Simulation summary

PET-OMat-S (machine-learned potential) predicts that the BiZnCu (110) surface (space group F4̄3m) (t_film = 8.7 Å) has an E_surf of 0.3 J m⁻².

r2SCAN meta-GGA gives a neutral F vacancy in RbK2H2F (space group I4/mmm) (30-atom cell) a net spin magnetisation per cell of 1.001 μB and a maximum local spin moment of 0.020 μB.

GGA-PBEsol predicts that RhPdLa₂ (space group Pm) has a N(E) within ~0.4 eV of E_F of 0.597 states/eV per atom, a modulus of rigidity (Hill average) of 19.43 GPa, a Hill Young's modulus E_H of 54.02 GPa, a mixing energy relative to LaRh and LaPd in the Cmcm structure of -12.29 meV/atom, a ν_H of 0.390 and a polycrystalline longitudinal sound velocity of 3.541 km/s.

r2SCAN meta-GGA predicts that Si₅CGe₄ (space group I4̄) has a lattice parameter along the a axis of 8.347 angstrom and a lattice parameter c of 5.304 angstrom.